Computed values

## tetragonal TaSiAs in P4/nmm, r2SCAN structure
PBEsol + Boltzmann transport with a constant mean free path results
remark: the same calculation in r2SCAN missed its lab check; the mean Hall coefficient's sign depends on the scattering that is assumed
weak-field ordinary Hall coefficient at 295 K with the magnetic field along the a axis: -0.725 ×10⁻¹⁰ m³/C
ordinary Hall coefficient R0 in the low-field limit (T = 295 K, H ∥ c, negative for electrons): 15.7 ×10⁻¹⁰ m³/C
ordinary ⟨RH⟩ (295 K, B → 0, orientation average): 4.74 ×10⁻¹⁰ m³/C

## CaF2-type PtAl2, r2SCAN structure
r²SCAN + Boltzmann transport with a constant relaxation time results
remark: this method missed its lab check on Hall coefficients for a constant mean free path
low-field ordinary Hall constant at 295 K (positive if hole-like): 1.03 ×10⁻¹⁰ m³/C